Crystal	Case	Method	Remark	Result
F/a-Al2O3 at 7.2 F atoms nm⁻²	Al atom (bonded to 3 Cl, and to F of the surface) of intact adsorbed AlCl3, coverage 0.90 per nm²	PBEsol ΔSCF on r2SCAN+rVV10 geometries	not checked against measurements; one small patch, and a learned potential made the glass; the surface is metastable, as it has a lower form; a bond of the surface opens	core-level Al 2p3/2 binding-energy shift (relative to Al bonded to 3 Cl in gaseous AlCl3) -0.98 eV
clean (110) surface of RuAl	surface Al atom (bonded to 6 Ru and 4 Al, and to C of the adsorbate; level with the adsorbate-free surface's top heavy atom) beside reacted Pt(MeCp)Me3 (split into C8H12Pt (on Al and Ru), CH3 (on Al and Ru) and H (on Ru)), coverage 1.00 per nm²	RPBE ΔSCF on r2SCAN+rVV10 geometries	its lab check passed, but had no case like this; other products may be lower	core-level Al 2p3/2 binding-energy shift (relative to the substrate's own line) 0.57 eV
clean (110) surface of NiAl	surface Al atom (bonded to 6 Ni and 2 Al, and to F and C of the adsorbate; 0.5 Å above the adsorbate-free surface's top heavy atom) beside reacted CF (split into C (on Al and Ni) and F (on Al)), coverage 1.08 per nm²	RPBE ΔSCF on r2SCAN+rVV10 geometries	its lab check passed, but had no case like this; other products may be lower	core-level Al 2p3/2 binding-energy shift (relative to the substrate's own line) 0.39 eV
(0001) face of AlN with three quarters of its outermost aluminum atoms bound to OH and the remainder to H2O	surface Al atom (bonded to O and 3 N; 1.8 Å below the surface's top heavy atom; one of 12 alike)	HSE06 ΔSCF on r2SCAN+rVV10 geometries	its lab check passed, but had no case like this; the slab has an unscreened polarization field; the surface is metastable, as it has a lower form; the slab's own field lowers the top's lines by roughly 0.55 eV against the substrate's	core-level Al 2p3/2 binding-energy shift (relative to the substrate's own line) -0.21 eV